According to r²SCAN+rVV10, the reaction P-O + H2S → P-SH + H-O of one molecule with one P-O bond in glassy phosphosilicate network of composition Si$_{32}$P$_{4}$O$_{74}$ with 0.125 P atoms per Si (transition-state structure at a typical bond of length 1.56 Å, where the P under attack has 4 O neighbors and the departing O has 1 P and 1 Si, at 153° to the bond) (remark: the glass is a bond-switching model; other bonds change too; the highest of 2 saddles; a higher saddle may lie on the way) has a magnitude of the imaginary frequency with all other glass atoms fixed of 50 cm⁻¹, a P–O distance for the scissile bond (attacked to departing atom) of 2.30 angstrom, a P···S separation of the attacked centre and the guest molecule's S of 2.04 angstrom, an internuclear distance r from the transferred H to the S of the attacking molecule of 3.54 angstrom and a distance between the leaving O and the transferred H of 1.53 angstrom. According to r²SCAN+rVV10, the reaction Si-CH3 + HBr → Si-Br + CH4 of one molecule with one Si-CH3 bond in porous organosilicate glass (SiCOH) with two methyl groups to three Si (modelled as Si27C18O45H54) (at one 1.84 Å bond picked for a low transition state, with the attacked Si bonded to 3 O and 1 C, and the leaving C to 3 H and 1 Si at angles of 111°, 111° and 112° to the bond, at the transition state) (remark: the glass is a bond-switching model) has a magnitude of the imaginary frequency with all other glass atoms fixed of 196 cm⁻¹, a Si–C distance for the scissile bond (attacked to departing atom) of 2.28 angstrom, a Si···Br separation of the attacked centre and the guest molecule's Br of 3.03 angstrom, an internuclear distance r from the transferred H to the Br of the attacking molecule of 2.13 angstrom and a distance between the leaving C and the transferred H of 1.19 angstrom. According to r²SCAN+rVV10, the reaction Si-C + HCl → Si-Cl + H-C of one molecule with one Si-C bond in amorphous SiOCN with 11% H (modelled as Si40O40N18C10H14) (at one 2.02 Å bond picked as typical, with the attacked Si bonded to 2 O and 2 C, and the leaving C to 4 Si at angles of 100°, 110° and 122° to the bond, at the transition state) (remark: the glass is a bond-switching model; other bonds change too; the highest of 2 saddles) has a magnitude of the imaginary frequency with all other glass atoms fixed of 236 cm⁻¹, a Si–C distance for the scissile bond (attacked to departing atom) of 3.76 angstrom, a Si···Cl separation of the attacked centre and the guest molecule's Cl of 2.27 angstrom, an internuclear distance r from the transferred H to the Cl of the attacking molecule of 3.07 angstrom and a distance between the leaving C and the transferred H of 2.20 angstrom. At the r²SCAN+rVV10 level, the reaction Si-O + H2 → Si-H + H-O of one molecule with one Si-O bond in x = 1.75 composition of a-SiOₓ modeled by Si$_{40}$O$_{70}$ (at one typical 1.61 Å bond of the attacked SiO4 unit, leaving O shared by 2 Si with a bond angle of 123°, transition-state values) (remark: the glass is a bond-switching model; the highest of 2 saddles) shows a magnitude of the imaginary frequency with all other glass atoms fixed of 917 cm⁻¹, a Si–O distance for the scissile bond (attacked to departing atom) of 1.77 angstrom, a distance from the molecule-derived attacking H to the attacked Si site of 1.66 angstrom, a distance d(H–H) between the molecule's attacking atom and the atom being transferred of 1.26 angstrom and a distance between the leaving O and the transferred H of 1.08 angstrom. At the r²SCAN+rVV10 level, the reaction Si-H + H2S → Si-SH + H2 of one molecule with one Si-H bond in amorphous Si:H at 10 at.% H concentration (cell composition H$_{12}$Si$_{108}$) (at one 1.5 Å bond picked as typical, with the attacked Si bonded to 1 H and 3 Si, and the leaving H to 1 Si, at the transition state) (remark: a learned potential made the glass) shows a magnitude of the imaginary frequency with all other glass atoms fixed of 665 cm⁻¹, a Si–H distance for the scissile bond (attacked to departing atom) of 1.78 angstrom, a Si···S separation of the attacked centre and the guest molecule's S of 2.69 angstrom, an internuclear distance r from the transferred H to the S of the attacking molecule of 1.89 angstrom and a d(H_leaving–H_transferred) of 0.88 angstrom. At the r²SCAN+rVV10 level, the reaction Si-N + H2 → Si-H + H-N of one molecule with one Si-N bond in Si$_{46}$N$_{32}$C$_{26}$H$_{28}$ model of a-SiCN:H at 21 at% H (at one 1.87 Å bond picked for a low transition state, with the attacked Si bonded to 3 N and 1 C, and the leaving N to 3 Si at angles of 108° and 133° to the bond, at the transition state) (remark: the glass is a bond-switching model) shows a magnitude of the imaginary frequency with all other glass atoms fixed of 600 cm⁻¹, a Si–N distance for the scissile bond (attacked to departing atom) of 2.24 angstrom, a distance from the molecule-derived attacking H to the attacked Si site of 1.75 angstrom, a distance d(H–H) between the molecule's attacking atom and the atom being transferred of 0.86 angstrom and a distance between the leaving N and the transferred H of 1.56 angstrom. According to r²SCAN+rVV10, the reaction Sn-O + H2 → Sn-H + H-O of one molecule with one Sn-O bond in SnO$_{2}$ in the amorphous state (at the saddle point of the reaction at a single typical 2.03 Å bond, target Sn 6-fold coordinated by O, leaving O 3-fold by Sn at 107° and 127° to the bond) (remark: a learned potential made the glass; reducing the cations instead may be far more favourable; the attacked bond doesn't fully break) has a magnitude of the imaginary frequency with all other glass atoms fixed of 1118 cm⁻¹, a Sn–O distance for the scissile bond (attacked to departing atom) of 2.26 angstrom, a distance from the molecule-derived attacking H to the attacked Sn site of 2.03 angstrom, a distance d(H–H) between the molecule's attacking atom and the atom being transferred of 1.10 angstrom and a distance between the leaving O and the transferred H of 1.15 angstrom. According to r²SCAN+rVV10, the reaction In-O + NH3 → In-NH2 + H-O of one molecule with one In-O bond in amorphous InGaZnO4 (at one 2.19 Å bond picked as typical, with the attacked In bonded to 6 O, and the leaving O to 4 In at angles of 108°, 112° and 139° to the bond, at the transition state) (remark: a learned potential made the glass; the attacked bond doesn't fully break) has a magnitude of the imaginary frequency with all other glass atoms fixed of 274 cm⁻¹, an In–O distance for the scissile bond (attacked to departing atom) of 2.68 angstrom, an In···N separation of the attacked centre and the guest molecule's N of 2.17 angstrom, an internuclear distance r from the transferred H to the N of the attacking molecule of 1.33 angstrom and a distance between the leaving O and the transferred H of 1.10 angstrom. According to r²SCAN+rVV10, the reaction S-S + CH3OH → S-OCH3 + H-S of one molecule with one S-S bond in GeS$_{2}$ in the amorphous state (at one 2.06 Å bond picked for a low transition state, with the attacked S bonded to 1 S and 1 Ge, and the leaving S to 1 S and 1 Ge at an angle of 93° to the bond, at the transition state) (remark: a learned potential made the glass; other bonds change too; the highest of 2 saddles; a higher saddle may lie on the way) has a magnitude of the imaginary frequency with all other glass atoms fixed of 821 cm⁻¹, a distance of the leaving S from the S under attack of 2.92 angstrom, a S···O separation of the attacked centre and the guest molecule's O of 2.93 angstrom, an internuclear distance r from the transferred H to the O of the attacking molecule of 1.29 angstrom and a distance between the leaving S and the transferred H of 1.60 angstrom. At the r²SCAN+rVV10 level, the reaction Si-O + H2S → Si-SH + H-O of one molecule with one Si-O bond in La$_{2}$Si$_{2}$O$_{7}$ in the amorphous state (at one 1.61 Å bond picked for a low transition state, with the attacked Si bonded to 4 O, and the leaving O to 1 Si and 2 La at angles of 99° and 109° to the bond, at the transition state) (remark: a learned potential made the glass; other bonds change too; the attacked bond doesn't fully break) shows a magnitude of the imaginary frequency with all other glass atoms fixed of 1002 cm⁻¹, a Si–O distance for the scissile bond (attacked to departing atom) of 1.64 angstrom, a Si···S separation of the attacked centre and the guest molecule's S of 2.81 angstrom, an internuclear distance r from the transferred H to the S of the attacking molecule of 1.61 angstrom and a distance between the leaving O and the transferred H of 1.33 angstrom.